Simulation summary

GGA-PBE predicts that L12 ScAl3 (space group Pm-3m) (+1.5% biaxial strain in the (001) plane) has an average DOS within approximately ±0.2 eV of the Fermi level of 0.347 states/eV per atom, an average Fermi velocity of 6.865 10⁵ m/s, an E_strained − E_unstrained of 4.334 meV/atom and a mean biaxial stress (tension positive) of 2.714 GPa.

PBE0 predicts that Pb2HgZnS4 (space group Cm) has a calculated band-gap energy of 2.0 eV.